Simulation summary

We ran r²SCAN on the point defect Hg_{Hf} in baddeleyite-type HfO2 (net spin 1 μB at charge +1 and 0 μB at charge 0) (remark: the host also self-traps holes; such barriers missed their lab check, and real ones can be far lower) and found that its classical hole capture barrier at charge 0 from the configuration coordinate diagram is 0.01 eV and its Marcus barrier for valence-band hole capture by the 0 charge state is 0.03 eV.
We ran HSE06 on a vacancy of N in wurtzite GaN [P63mc] (net spin 0 μB at charge +3 and 1 μB at charge +2) (remark: one charge is never the lowest (negative U); from an extrapolated curve; such barriers missed their lab check, and real ones can be far lower) and found that its ΔEb for electron capture, q = +3 (classical, from potential energy curves along the configuration coordinate) is 0.82 eV.
We ran HSE06 on the point defect V_{N} in β-Si3N4 (on the N site with 3 Si neighbours at a mean 1.73 Å, net spin 0 μB at charge +1 and 1 μB at charge 0) (remark: the carrier changes its orbital on the way; from an extrapolated curve; such barriers missed their lab check, and real ones can be far lower) and found that its ΔEb for electron capture, q = +1 (classical, from potential energy curves along the configuration coordinate) is 0.65 eV.
When Ga on Si's site next to a vacancy of C in 4H-SiC [P63mc] (on the hexagonal site of Si and the quasi-cubic site of C, net spin 1 μB at charge 0 and 0 μB at charge -1, in a metastable form at charge 0) is calculated with HISS (remark: a lower electronic state was found; such barriers missed their lab check, and real ones can be far lower), the ΔEb for electron capture, q = 0 (classical, from potential energy curves along the configuration coordinate) is 0.02 eV, the electron capture barrier from Marcus theory (initial charge state 0) is 0.01 eV and the Marcus barrier for valence-band hole capture by the -1 charge state is 1.69 eV.
We ran HISS on substitutional vanadium on the gallium site in indium gallium zinc oxide InGaZnO4 [P2/m] (with its cations ordered, net spin 1 μB at charge +1 and 2 μB at charge 0) (remark: the carrier changes its orbital on the way; from an extrapolated curve; such barriers missed their lab check, and real ones can be far lower) and found that its classical hole capture barrier at charge 0 from the configuration coordinate diagram is 0.27 eV.
When the point defect B_{Si} in α-quartz SiO2 [P3_221] (net spin 1 μB at charge 0 and 0 μB at charge -1) is calculated with HISS (remark: one vibration describes it poorly; the carrier changes its orbital on the way; from an extrapolated curve; such barriers missed their lab check, and real ones can be far lower), the classical hole capture barrier at charge -1 from the configuration coordinate diagram is 0.26 eV.
When the point defect Fe_{Ga} in beta-Ga2O3 (on the Ga site with 6 O neighbours at a mean 2.00 Å, net spin 5 μB at charge 0 and 4 μB at charge -1) is calculated with HSE06 (remark: this level is far from its measurements; such barriers missed their lab check, and real ones can be far lower), the ΔEb for electron capture, q = 0 (classical, from potential energy curves along the configuration coordinate) is 0.06 eV and the electron capture barrier from Marcus theory (initial charge state 0) is 0.06 eV.